N diffusion along the coincidence interface of Rh(111) with N-terminated WC-type TaN(0001), matched at 16:13 surface cells, rotated by 13.9°, TaN strained by 1.5% and 1.5% by GGA-PBEsol (remark: the same calculation in r2SCAN missed its lab check; an idealized interface) -> energy of the substitutional N above the most stable state of N there 0.05 eV, energy of the interstitial N above the most stable state of N there 0.00 eV
bulk diffusion of N in Mo by r2SCAN meta-GGA (remark: this method missed its lab check) -> energy of the substitutional N above the most stable state of N there 1.05 eV, energy of the interstitial N above the most stable state of N there 0.00 eV